crystal	space group	system	theory	result
hexagonal HfN	No. 194	(101̄0) face, 8.2 Å film	GGA-PBEsol	average DOS within approximately ±0.2 eV of the Fermi level 0.357 states/eV per atom
orthorhombic W₃Mo₂	No. 69	-	RPBE	average DOS within approximately ±0.2 eV of the Fermi level 0.492 states/eV per atom
orthorhombic IrSnO₄	No. 65	(100) face, 6.6 Å film	GGA-PBE	average DOS within approximately ±0.2 eV of the Fermi level 0.472 states/eV per atom; spin polarisation in the vicinity of the Fermi level -8.30 %; highest spin magnetic moment among all atomic sites 0.310 Bohr magnetons
hexagonal close-packed Pb	-	(0001) face, 14.6 Å film	optB88-vdW	average DOS within approximately ±0.2 eV of the Fermi level 0.698 states/eV per atom
monoclinic TaSnS₃Se	No. 6	two-dimensional crystal, 1 layer	PBE+D3(BJ)	average DOS within approximately ±0.2 eV of the Fermi level 0.386 states/eV per atom
MnP-type NiGe	-	(100) face, 10.8 Å film	DFT-LDA	average DOS within approximately ±0.2 eV of the Fermi level 0.462 states/eV per atom
ZrTiN2	P4/mmm	(110) surface, 6.7 Å film	GGA-PBE	average DOS within approximately ±0.2 eV of the Fermi level 0.442 states/eV per atom
orthorhombic TiNbGe₄	No. 22	(110) face, 6.5 Å film	GGA-PBEsol	average DOS within approximately ±0.2 eV of the Fermi level 0.523 states/eV per atom